- low-density a-InGaZnO₄ (ρ = 5.24 g/cm³), O atom (neighbours Ga at 1.79 Å (which has 4 O), Ga at 1.79 Å (4 O); 2.98 Å from the defect) at an O vacancy (charge +2; the missing O was bonded to 2 In and 2 Zn; nearest metals Zn at 2.3 Å, Zn at 3.1 Å, In at 3.1 Å and In at 3.2 Å): r2SCAN (remark: such values missed their lab check; a learned potential made the glass) ¹⁷O NMR quadrupolar coupling parameter C_Q -5.15 MHz, ηQ 0.56